DFT results

When BCl₃(ads) on dehydrated amorphous SiO₂, 1.4 free OH per 100 Å², strained Si exposed (associative (non-dissociative) adsorption at 0.69 nm⁻²) is calculated with RPBE-D3//r²SCAN+rVV10 (remark: the same calculation in r2SCAN+rVV10 missed its lab check; one small patch, and a learned potential made the glass; the surface is metastable, as it has a lower form; at best metastable, as a reacted form is lower in r2SCAN+rVV10), the adsorption energy, negative when adsorption is favourable is -0.28 eV.